| Compound | Symmetry | System | Method | Remark | Result |
|---|---|---|---|---|---|
| In₂Ni₆N | Fm3̄m | - | r2SCAN+rVV10 | - | density of states within about 0.2 eV of the Fermi energy 0.576 states/eV per atom |
| AlAu(010) slab | Pnma | 7.0 Å film | MGGAC | doubtful | density of states within about 0.2 eV of the Fermi energy 0.296 states/eV per atom |
| La₄GeP₂(010) slab | Cmcm | 13.7 Å film | HSE06 | - | density of states within about 0.2 eV of the Fermi energy 0.429 states/eV per atom |
| nickel(101̄1) slab | R3̄m | 10.5 Å film | r²SCAN | - | density of states within about 0.2 eV of the Fermi energy 1.068 states/eV per atom; spin polarization near the Fermi level -73.16 %; largest atomic spin magnetic moment 0.915 Bohr magnetons |
| Pt₁₂W(001) slab | Im3̄ | 3.7 Å film | r2SCAN+D3(BJ) | - | density of states within about 0.2 eV of the Fermi energy 1.504 states/eV per atom |
| GaNi₂Sc₃(101) slab | P4/mmm | 12.0 Å film | PBEsol | - | density of states within about 0.2 eV of the Fermi energy 0.664 states/eV per atom |
| Cu₂RuY₈ | - | (110)-oriented slab, about 10 Å thick (on the ordered crystal's own axes), with Gd for the outermost Y | HSE06 | - | density of states within about 0.2 eV of the Fermi energy 0.620 states/eV per atom; spin polarization near the Fermi level 0.51 %; largest atomic spin magnetic moment 7.202 Bohr magnetons |
| ZrIrP | Pnma | (100) surface, 9.7 Å film | PBEsol | - | density of states within about 0.2 eV of the Fermi energy 0.421 states/eV per atom |
| TiTaSi₂ | R3̄m | - | r²SCAN | - | density of states within about 0.2 eV of the Fermi energy 0.559 states/eV per atom; average Fermi velocity 4.400 10⁵ m/s |
| Au₅Pd₄Sc(001) slab | P1̄ | 12.1 Å film | r2SCAN+SOC | - | density of states within about 0.2 eV of the Fermi energy 0.337 states/eV per atom |
| AlCuPt | F4̄3m | - | OFR2 | - | density of states within about 0.2 eV of the Fermi energy 0.358 states/eV per atom; average Fermi velocity 8.625 10⁵ m/s |
| Al₄PtRu₃(112̄0) slab | R3̄m | 8.4 Å film | HSE06 | - | density of states within about 0.2 eV of the Fermi energy 0.306 states/eV per atom |